formula  space group  system  theory  result
NbSeSH  R3m, rhombohedral  -  r²SCAN  directionally averaged hole effective mass (harmonic mean) 0.808 m0
NbWGe2Si2  C2/m, monoclinic  -1.6% biaxial strain in the (001) plane  PBEsol  DOS near EF (about ±0.2 eV) 0.270 states/eV per atom; ΔE vs. the undeformed cell 9.637 meV per atom; half-trace of the in-plane stress tensor (compression negative) -6.631 GPa